formula  case  theory  result
β-Si₃N₄(0001) (NH₂: 6.0 nm⁻², NH: 6.0 nm⁻²)  etch step (*N)SiF3 + PF3(g) → *N(PF2) + SiF4(g) (PF3 breaking the last Si-N back bond; once the site has reacted with 2 HF), 1.50 nm² supercell  r2SCAN+rVV10  pre-reaction highest occupied energy level of the slab with respect to vacuum -4.72 eV; E_LUMO − E_vac of the slab before reaction -0.74 eV; E_HOMO of the reacted slab (E_vac = 0, any gas product removed) -4.62 eV; lowest unoccupied energy level of the slab relative to vacuum after the reaction step and removal of any gaseous product -0.70 eV
hydroxylated α-Al₂O₃(0001) (15.3 bridging OH nm⁻²)  reaction O-H* + SiH2(NMe2)2 → O-SiH2(NMe2)* + HNMe2 (first ligand exchange), 1.37 nm² surface cell  r2SCAN+rVV10  vacuum-aligned highest occupied eigenvalue of the initial slab -5.57 eV; vacuum-referenced LUMO level of the slab prior to the reaction -0.60 eV; post-reaction HOMO level of the slab relative to E_vac (any gaseous by-product removed) -5.41 eV; slab LUMO energy relative to vacuum after the reaction step (any gaseous product removed) -0.60 eV